Task: estimate the DFT (r2SCAN) result for the Ta₂TiN₂(011̄8) surface in R3̄m.
Answer: workfunction 3.24 eV

Task: estimate the DFT (r2SCAN) result for IrOsFeGe in F4̄3m.
Answer: incompressibility 261 GPa